Simulation summary

Q: What does DFT (r2SCAN) give for a Zn atom (bonded to 3 O; to 4 O without the defect; 2.06 Å from the defect) at an O vacancy holding two H (charge +2; as one H on metal and a hydroxyl; the missing O was bonded to 1 Ga and 3 Zn; nearest metals Zn at 1.8 Å, Zn at 1.9 Å, Zn at 2.1 Å, Ga at 2.4 Å and In at 3.4 Å) in non-crystalline In–Ga–Zn oxide with [In]:[Ga]:[Zn] = 1:2:1 (remark: not checked against measurements; a learned potential made the glass; without the cell's charged background, about 0.2 eV higher per unit of positive charge; with the core hole its sign may differ)?
A: The Zn 1s binding energy shift without final-state effects, relative to the Zn average in the defect-free film is 1.05 eV and the initial-state contribution to the Zn 1s binding energy shift, referenced to the same atom with no defect present is 1.07 eV.

Task: estimate the DFT (r2SCAN) result for a Zn atom (bonded to 4 O; 2.94 Å from the defect) at interstitial H (charge -1; as H on metal; nearest metals Zn at 1.7 Å, In at 1.9 Å, Zn at 2.3 Å, Zn at 2.9 Å and Ga at 3.1 Å) in non-crystalline In–Ga–Zn oxide with [In]:[Ga]:[Zn] = 1:1:2 (remark: not checked against measurements; a learned potential made the glass; usually not the lowest form at this charge; includes a lasting rearrangement of the glass; without the cell's charged background, about 0.2 eV higher per unit of positive charge; with the core hole its sign may differ).
Answer: Zn 1s binding energy shift without final-state effects, relative to the Zn average in the defect-free film -0.01 eV and initial-state contribution to the Zn 1s binding energy shift, referenced to the same atom with no defect present -0.10 eV